{"formula": "ordered Hf₀.₅Zr₀.₅O₂", "sg": "P2₁, no. 4", "case": "point defect P_O, ordered alloy, Wyckoff position 2a, neighbors: 2 Zr + 1 Hf + 1 O, mean distance 2.21 Å", "xc": "r²SCAN with HSE06 band edges", "remark": "such peaks were too low in GaN; this method missed its lab check on levels", "luminescence peak if a centre of charge -1 captures a hole radiatively [eV]": 2.23}
{"formula": "B-Ta₂O₅", "case": "point defect Ruᵢ", "xc": "r²SCAN with HSE06 band edges", "remark": "a lower state may be missing; a charge may not be stable; such peaks were too low in GaN", "peak photon energy emitted if electron capture by the +3 charge state is radiative [eV]": 1.66}
{"formula": "2H-MoSe₂", "case": "point defect Nᵢ", "xc": "r²SCAN+rVV10 with HSE06 band edges", "remark": "a lower state may be missing; such peaks were too low in GaN", "peak photon energy emitted if electron capture by the 0 charge state is radiative [eV]": 0.59}
{"formula": "hexagonal La2O3", "sg": "P-3m1", "case": "interstitial Au", "xc": "r²SCAN with HSE06 band edges", "remark": "a lower state may be missing; such peaks were too low in GaN", "peak photon energy emitted if electron capture by the +3 charge state is radiative [eV]": 2.25}
{"formula": "ZnSe", "case": "point defect Moᵢ", "xc": "r²SCAN with HSE06 band edges", "remark": "a lower state may be missing; such peaks were too low in GaN", "luminescence peak if a centre of charge +1 captures a hole radiatively [eV]": 1.01}
{"formula": "3C-SiC", "sg": "F-43m", "case": "Fe on Si's site", "xc": "r²SCAN with HSE06 band edges", "remark": "such peaks were too low in GaN; this method missed its lab check on levels", "peak photon energy emitted if electron capture by the +1 charge state is radiative [eV]": 0.98}
{"formula": "β-Ga₂O₃", "sg": "C2/m, no. 12", "case": "point defect Ta_Ga, Wyckoff position 4i, 6-fold coordinated by O, average bond length 2.00 Å", "xc": "r²SCAN with HSE06 band edges + a polaron self-interaction correction", "remark": "a lower state may be missing; such peaks were too low in GaN", "luminescence peak if a centre of charge +1 captures a hole radiatively [eV]": 2.32}
{"formula": "h-BN", "sg": "P63/mmc", "case": "Pt on B's site", "xc": "r²SCAN+rVV10 with HSE06 band edges", "remark": "such peaks were too low in GaN", "luminescence peak if a centre of charge -1 captures a hole radiatively [eV]": 2.67}
{"formula": "B4C", "sg": "Cm", "case": "interstitial Ni", "xc": "r²SCAN with HSE06 band edges", "remark": "a lower state may be missing; such peaks were too low in GaN", "peak photon energy emitted if electron capture by the +1 charge state is radiative [eV]": 2.52}
{"formula": "tetragonal perovskite BaTiO₃", "case": "point defect Crᵢ", "xc": "r²SCAN with HSE06 band edges", "remark": "the perfect host is probably unstable at 0 K; a lower state may be missing; such peaks were too low in GaN", "peak photon energy emitted if electron capture by the +3 charge state is radiative [eV]": 0.86}
{"formula": "CaF2", "sg": "Fm-3m", "case": "N on F's site", "xc": "r²SCAN with HSE06 band edges", "remark": "such peaks were too low in GaN", "luminescence peak if a centre of charge -1 captures a hole radiatively [eV]": 4.18}
{"formula": "alpha-Al₂O₃", "case": "point defect P_Al", "xc": "r²SCAN with HSE06 band edges", "remark": "such peaks were too low in GaN", "luminescence peak if a centre of charge 0 captures a hole radiatively [eV]": 2.93}
{"formula": "AlN", "case": "point defect Ruᵢ", "xc": "r²SCAN with HSE06 band edges", "remark": "a lower state may be missing; an unsure finite-size correction; such peaks were too low in GaN", "luminescence peak if a centre of charge +1 captures a hole radiatively [eV]": 2.12}
{"formula": "rhombohedral YOF", "sg": "R-3m, no. 166", "case": "point defect Znᵢ", "xc": "r²SCAN with HSE06 band edges", "remark": "a lower state may be missing; such peaks were too low in GaN", "luminescence peak if a centre of charge 0 captures a hole radiatively [eV]": 2.78}
{"formula": "Si₂CN₄", "sg": "Aea2, no. 41", "case": "point defect Al_Si", "xc": "r²SCAN with HSE06 band edges + a polaron self-interaction correction", "remark": "such peaks were too low in GaN; this method missed its lab check on levels", "peak photon energy emitted if electron capture by the 0 charge state is radiative [eV]": 3.74}
{"formula": "β-Si3N4", "sg": "P63/m", "case": "Pd on Si's site", "xc": "r²SCAN with HSE06 band edges", "remark": "such peaks were too low in GaN", "luminescence peak if a centre of charge -2 captures a hole radiatively [eV]": 2.29}
{"formula": "bixbyite Y₂O₃", "case": "point defect P_O", "xc": "r²SCAN with HSE06 band edges", "remark": "such peaks were too low in GaN; this method missed its lab check on levels", "luminescence peak if a centre of charge -1 captures a hole radiatively [eV]": 2.29}
{"formula": "HfO2", "sg": "Pca21", "case": "As on Hf's site", "xc": "r²SCAN with HSE06 band edges", "remark": "such peaks were too low in GaN; this method missed its lab check on levels", "peak photon energy emitted if electron capture by the +1 charge state is radiative [eV]": 1.24}
{"formula": "argutite (GeO₂)", "case": "point defect Ruᵢ", "xc": "r²SCAN with HSE06 band edges", "remark": "a lower state may be missing; an unsure finite-size correction; such peaks were too low in GaN", "peak photon energy emitted if electron capture by the +3 charge state is radiative [eV]": 1.59}
{"formula": "ZnInGaO4", "sg": "R3m", "case": "Ti on In's site", "xc": "r²SCAN with HSE06 band edges + a polaron self-interaction correction", "remark": "such peaks were too low in GaN; this method missed its lab check on levels", "luminescence peak if a centre of charge 0 captures a hole radiatively [eV]": 2.07}
{"formula": "ferroelectric LiTaO₃", "sg": "R3c, no. 161", "case": "point defect Moᵢ", "xc": "r²SCAN with HSE06 band edges", "remark": "a lower state may be missing; an unsure finite-size correction; the guest may have taken a host atom's site; such peaks were too low in GaN", "luminescence peak if a centre of charge +4 captures a hole radiatively [eV]": 1.72}
{"formula": "2H-WSe₂", "case": "point defect P_W", "xc": "r²SCAN+rVV10 with HSE06 band edges", "remark": "a less sure level; such peaks were too low in GaN; this method missed its lab check on levels", "peak photon energy emitted if electron capture by the 0 charge state is radiative [eV]": 0.93}
{"formula": "fluorite CeO₂", "case": "point defect W_Ce", "xc": "r²SCAN with HSE06 band edges + a polaron self-interaction correction", "remark": "such peaks were too low in GaN", "luminescence peak if a centre of charge +1 captures a hole radiatively [eV]": 2.65}
{"formula": "GaP", "case": "point defect Ti_Ga", "xc": "r²SCAN with HSE06 band edges", "remark": "such peaks were too low in GaN; this method missed its lab check on levels", "peak photon energy emitted if electron capture by the +1 charge state is radiative [eV]": 1.30}
{"formula": "MgO", "case": "point defect Auᵢ", "xc": "r²SCAN with HSE06 band edges", "remark": "a lower state may be missing; a charge may not be stable; such peaks were too low in GaN", "luminescence peak if a centre of charge 0 captures a hole radiatively [eV]": 3.59}
{"formula": "low quartz (SiO₂)", "case": "point defect Al_Si", "xc": "r²SCAN with HSE06 band edges + a polaron self-interaction correction", "remark": "such peaks were too low in GaN; this method missed its lab check on levels", "peak photon energy emitted if electron capture by the 0 charge state is radiative [eV]": 3.84}
{"formula": "Al7BN8", "sg": "Cm", "case": "interstitial O, an ordered alloy", "xc": "r²SCAN with HSE06 band edges", "remark": "a lower state may be missing; the guest may have taken a host atom's site; such peaks were too low in GaN", "peak photon energy emitted if electron capture by the +1 charge state is radiative [eV]": 1.98}
{"formula": "AlSb", "sg": "F-43m", "case": "Ni on Al's site", "xc": "r²SCAN+rVV10 with HSE06 band edges", "remark": "such peaks were too low in GaN; this method missed its lab check on levels", "peak photon energy emitted if electron capture by the 0 charge state is radiative [eV]": 1.00}
{"formula": "C", "sg": "Fd-3m", "case": "Cl on C's site", "xc": "r²SCAN with HSE06 band edges", "remark": "such peaks were too low in GaN", "peak photon energy emitted if electron capture by the +1 charge state is radiative [eV]": 2.07}
{"formula": "zinc-blende AlP", "case": "point defect W_Al", "xc": "r²SCAN with HSE06 band edges", "remark": "such peaks were too low in GaN", "luminescence peak if a centre of charge 0 captures a hole radiatively [eV]": 1.57}
{"formula": "ferroelectric orthorhombic ZrO₂", "case": "point defect La_Zr", "xc": "r²SCAN with HSE06 band edges + a polaron self-interaction correction", "remark": "a charge may not be stable; such peaks were too low in GaN; this method missed its lab check on levels", "peak photon energy emitted if electron capture by the 0 charge state is radiative [eV]": 3.38}
{"formula": "2H-WS₂", "case": "point defect Asᵢ", "xc": "r²SCAN+rVV10 with HSE06 band edges", "remark": "a lower state may be missing; such peaks were too low in GaN", "peak photon energy emitted if electron capture by the +1 charge state is radiative [eV]": 0.66}